{"formula": "Ga atom inserted into amorphous Al3O3N", "case": "net charge +1, Fermi energy at midgap, cell average over ground-state sites", "xc": "DD-PBE0 on r2SCAN geometries", "remark": "not checked against measurements; a learned potential made the glass", "solution energy (against a free Ga atom) [eV]": -1.53}
{"formula": "dinickel silicide", "sg": "Pnma", "case": "La-on-Ni substitution (LaNi), lowest-energy inequivalent site, rich limits bounded by the elemental phases or spontaneous vacancy formation, competing compounds not considered", "xc": "PBEsol on r2SCAN geometries", "remark": "not checked against measurements", "solution energy (Ni-rich, La from bulk La) [eV]": 4.40, "solution energy (Si-rich, La from bulk La) [eV]": 3.46}
{"formula": "ruthenium monosilicide", "sg": "Pm-3m", "case": "La-on-Si substitution (LaSi), rich limits from the elemental reference phases or the onset of spontaneous vacancy formation, neglecting secondary compound phases", "xc": "PBEsol on r2SCAN geometries", "remark": "not checked against measurements", "solution energy (Ru-rich, La from bulk La) [eV]": 2.29, "solution energy (Si-rich, La from bulk La) [eV]": 3.21}
{"formula": "tantalum hemicarbide", "sg": "P-3m1", "case": "chlorine trapped by the tantalum vacancy, vacancy creation plus Cl insertion beside 3 Ta and 3 C, HCl dissociating to supply Cl and give off H2, removed Ta at the pure element's chemical potential", "xc": "r2SCAN+rVV10 on rescaled r2SCAN geometries", "remark": "not checked against measurements", "solution energy (without zero-point energy) [eV]": 4.97, "solution energy (with zero-point energy from r2SCAN) [eV]": 4.98}
{"formula": "vanadium nitride", "sg": "P-6m2", "case": "Pd-on-N substitution (Pd_{N}), rich limits from the elemental reference phases or the onset of spontaneous vacancy formation, neglecting secondary compound phases", "xc": "RPBE on r2SCAN geometries", "remark": "not checked against measurements", "solution energy (V-rich, Pd from bulk Pd) [eV]": 6.89, "solution energy (N-rich, Pd from bulk Pd) [eV]": 8.83}
{"formula": "AlMo3", "sg": "Pm-3n", "case": "In-on-Al substitution (InAl)", "xc": "DFT-r2SCAN", "remark": "not checked against measurements", "solution energy (against bulk In and bulk Al) [eV]": 1.67}
{"formula": "titanium disilicide", "sg": "Cmcm", "case": "Br interstitial (Br_{i}), minimum-energy configuration, Br_Si plus kicked-out Si, Br coordination 6 Ti + 7 Si, off-lattice host Si, Br2(g) as the Br reservoir", "xc": "r2SCAN+rVV10 on rescaled r2SCAN geometries", "remark": "not checked against measurements; the lowest interstitial has a host atom off its site, which may take a high barrier to reach", "solution energy (without zero-point energy) [eV]": 7.23, "solution energy (with zero-point energy from r2SCAN) [eV]": 7.25}
{"formula": "rhodium silicide", "sg": "Pnma", "case": "La-on-Rh substitution (LaRh)", "xc": "PBEsol on r2SCAN geometries", "remark": "not checked against measurements", "solution energy (against bulk La and bulk Rh) [eV]": 3.52}
{"formula": "Al3Ru2", "sg": "I4/mmm", "case": "K-on-Ru substitution (KRu), rich limits from the elemental reference phases or the onset of spontaneous vacancy formation, neglecting secondary compound phases", "xc": "RPBE on r2SCAN geometries", "remark": "not checked against measurements; may not be converged with the cell's size", "solution energy (Ru-rich, K from bulk K) [eV]": 6.67, "solution energy (Al-rich, K from bulk K) [eV]": 4.99}
{"formula": "niobium diboride", "sg": "P6/mmm", "case": "Sn interstitial (Sn_{i})", "xc": "DFT-r2SCAN", "remark": "not checked against measurements; the ideal crystal is unstable in this method; it pushes an atom of B off its site", "solution energy (against bulk Sn) [eV]": 12.88}
{"formula": "ditantalum nitride", "sg": "P-31m", "case": "K-on-Ta substitution (KTa)", "xc": "RPBE on r2SCAN geometries", "remark": "not checked against measurements", "solution energy (against bulk K and bulk Ta) [eV]": 5.44}
{"formula": "a-Y2Si2O7", "case": "one Kr atom, deepest energy well in a single cell, centered 2.5 Å from the closest atom of the undisturbed matrix, with a closest contact of 2.76 Å between Kr and O", "xc": "r2SCAN+rVV10", "remark": "not checked against measurements; a learned potential made the glass", "solution energy (from the free gas, negative if bound) [eV]": 0.74, "zero-point correction to the solution energy [eV]": 0.02}
{"formula": "TaSi2", "sg": "P6222", "case": "interstitial Ga", "xc": "RPBE on r2SCAN geometries", "remark": "not checked against measurements; it pushes an atom of Si off its site", "solution energy (against bulk Ga) [eV]": 4.35}
{"formula": "interstitial Zr atom in amorphous hydrogenated silicon carbonitride, a-SiCN:H, containing 39 at.% H", "case": "charge state 0, ground-state site in each structural model, averaged over models", "xc": "DFT-r2SCAN", "remark": "not checked against measurements; the glass is a bond-switching model", "solution energy (against bulk Zr) [eV]": 0.08, "solution energy (against a free Zr atom) [eV]": -5.58}
{"formula": "Zn atom inserted into amorphous WO3", "case": "net charge +2, Fermi energy at midgap, cell average over ground-state sites", "xc": "PBEsol on r2SCAN geometries", "remark": "not checked against measurements; a learned potential made the glass; the glass settled further in some cells", "solution energy (against bulk Zn) [eV]": -3.47, "solution energy (against a free Zn atom) [eV]": -5.05}
{"formula": "cobalt disilicide", "sg": "Fm-3m", "case": "Cd-on-Co substitution (CdCo), rich limits from the elemental reference phases or the onset of spontaneous vacancy formation, neglecting secondary compound phases", "xc": "optB86b-vdW on r2SCAN geometries", "remark": "not checked against measurements", "solution energy (Co-rich, Cd from bulk Cd) [eV]": 3.89, "solution energy (Si-rich, Cd from bulk Cd) [eV]": 2.55}